When ScPdGa [Pnma] (r2SCAN structure, axes b < a < c) is calculated with PBEsol + Boltzmann transport with a constant mean free path (remark: the same calculation in r2SCAN missed its lab check; a component's sign depends on the scattering that is assumed; so anisotropic that a polycrystal's value can lie far from the mean), the weak-field ordinary Hall coefficient at 295 K with the magnetic field along the a axis is 3.49 ×10⁻¹⁰ m³/C, the ordinary RH (B ∥ b, B → 0, 295 K) is -0.182 ×10⁻¹⁰ m³/C, the normal Hall coefficient at 295 K in a weak magnetic field parallel to c (negative for n-type conduction) is -0.717 ×10⁻¹⁰ m³/C and the direction-averaged initial slope dρ_H/dB of the ordinary Hall resistivity at 295 K (negative if electron-like) is 0.863 ×10⁻¹⁰ m³/C.
When a surface O atom (bonded to Ir, and to C and Mo of the adsorbate; 0.9 Å above the adsorbate-free surface's top heavy atom) beside intact adsorbed Mo(CO)6 on Ir(111), with a quarter layer of O in fcc hollows (2×2) (coverage 0.98 per nm²) is calculated with r2SCAN ΔSCF on r2SCAN+rVV10 geometries (remark: its lab check passed, but had no case like this; partly dissociated, with a bond stretched by over 18%; at best metastable, as a reacted form is lower; a bond of the surface opens), the O 1s BE (vs. EF, one-point calibration to experiment) is 532.05 eV.
When θ-CuGa2 (r2SCAN structure) is calculated with hybrid DFT (HSE06), the average carrier speed at the Fermi level is 14.4 ×10⁵ m/s.
We ran PBE0-D3(BJ)/SMD//B3LYP-D4 on the oxidative attack of aqueous HO2⁻ on the Ge–Si bond of the Ge(OH)3–SiH3 cluster model of SiGe (3 further explicit waters, etchant at 1 mol/L, multistep oxidation) (remark: this method missed its lab check; ωB97M-V's barriers for Ge and SiGe are far above those from measured etch rates) and found that its ΔG‡ at 25 °C (maximum rise in G from the reactants or any prior minimum) is 68.7 kJ mol⁻¹ and its log10 of the pseudo-first-order Eyring rate constant per bond in s⁻¹ at 25 °C and 1 mol/L etchant is 0.8.
When AgSb2Y [P4/nmm, tetragonal] (r2SCAN structure) is calculated with r2SCAN + Boltzmann transport with a constant mean free path (remark: this method missed its lab check; may not be converged; the bands' parts of the mean Hall coefficient nearly cancel, so unequal scattering could change even its sign; so anisotropic that a polycrystal's value can lie far from the mean), the apparent carrier density 1/(e·abs(⟨RH⟩)) at 295 K is 2.79 ×10²² cm⁻³ and the μH/λ at 295 K (mean free path λ in nm) is 0.920 cm2/V·s.
When the initial uptake of bis(ethylbenzene)molybdenum after the inhibitor bis(dimethylamino)dimethylsilane (100 Pa; a full layer wherever it stays) on bare Mo(110) as against amorphous SiO2 with 4.1 × 10¹⁴ OH/cm² (precursor at 10 Pa) is calculated with transition-state theory on optB88-vdW//r2SCAN+rVV10 (no better than guessing on published processes) (remark: r2SCAN+rVV10 missed its lab check on sticking probabilities; first steps on ideal surfaces, not a film's selectivity; one patch of a glass that a learned potential made; the slab has a lower form; this approach missed its lab check on selectivity; uptake on Mo(110) may be too high; uptake on SiO2 is rough), the base-10 logarithm of the uptake rate on Mo(110) relative to SiO2 at 150 °C is 12.3, the base-10 logarithm of the uptake rate on Mo(110) relative to SiO2 at 250 °C is 9.3 and the base-10 logarithm of the uptake rate on Mo(110) relative to SiO2 at 350 °C is 7.3.
When SiC (silicon carbide) [P63mc, hexagonal] (4H polytype, in shear on (10-10) along [0001], other stresses relaxed) is calculated with RPBE, the true shear stress at a shear strain of 1.4% is 2.18 GPa, the true shear stress at a shear strain of 3.5% is 5.45 GPa, the true shear stress at a shear strain of 7% is 10.8 GPa, the true shear stress at a shear strain of 10.5% is 16.0 GPa, the true shear stress at a shear strain of 14% is 20.9 GPa and the true shear stress at a shear strain of 17.5% is 25.2 GPa.
When a neutral Sn atom on Si's site in clean Si(001)-2×1 at an in-plane strain of +1.5% (2.44 nm² cell) is calculated with r2SCAN+rVV10 (remark: includes a rearrangement of the surface), the mean length of the Sn atom's bonds to the host (in the third atomic layer (under a dimer row)) is 2.77 Å.
We ran DFT (r2SCAN) on an In atom (bonded to 5 O and 1 H; to 5 O without the defect; 1.82 Å from the defect) at an O vacancy holding one H (charge +1; as H on metal; the missing O was bonded to 1 In, 1 Ga and 2 Zn; nearest metals In at 1.9 Å, Zn at 2.0 Å, Zn at 2.1 Å, Ga at 2.2 Å and Ga at 3.6 Å) in amorphous In-Ga-Zn-O (In:Ga:Zn = 2:1:1) (remark: not checked against measurements; a learned potential made the glass; without the cell's charged background, about 0.2 eV higher per unit of positive charge; with the core hole its sign may differ) and found that its ΔEB(In 1s, initial state) with respect to the pristine-film In average is 0.24 eV and its defect-induced initial-state shift in the In 1s binding energy of the same atom is 0.22 eV.
We ran PBEsol ΔSCF on HSE06 geometries on a Si atom (bonded to 4 O at 1.58 to 1.75 Å; 2.6 Å from the defect's centre; 1.2 Å into the amorphous SiO2 from the interface) at an O vacancy (charge +2; 2.7 Å into the amorphous SiO2 from the interface) in a stack of SiO2/Si3N4 interface (remark: atoms' shifts narrowly missed their lab check; one small model of the interface; a final state kept from drawing electrons into an empty level; the frozen core made Si's shifts 12% too large in test molecules) and found that its Si 2p BE shift vs. the same atom without the defect is 1.83 eV, its initial-state part of the defect-induced Si 2p BE shift (same atom, with vs. without the defect) is 1.90 eV and its final-state component of the Si 2p CLS vs. the same atom in the defect-free cell is -0.07 eV.
When an H atom (of a hydroxyl; nearest O at 1.022 and 1.55 Å; its O has In at 2.12 Å (which has 6 O), In at 2.30 Å (6 O), In at 2.41 Å (4 O)) at interstitial H (charge -1; as a hydroxyl; nearest metals Zn at 2.6 Å, In at 2.7 Å, In at 2.7 Å, In at 2.7 Å and In at 2.9 Å) in amorphous InGaZnO4 (cooled at 270 K/ps) is calculated with LAK on r2SCAN geometries (remark: such values missed their lab check, which had only other elements; a learned potential made the glass; it may ionize in a larger cell; metals trap two of the electrons, and in HSE06 such forms are almost never as stable as charge +1), the ²H QCC (C_Q) is 0.143 MHz and the quadrupolar asymmetry parameter ηQ is 0.06.
When the gas-phase reaction RhF3 + SiH4 → RhHF2 + SiH3F is calculated with r2SCAN-D4//ωB97M-V (remark: not checked against measurements; the reactants first form a complex; oxidative addition wasn't searched), the apparent enthalpy barrier of the single step at 298 K, relative to infinitely separated reactants is -62.5 kJ mol⁻¹.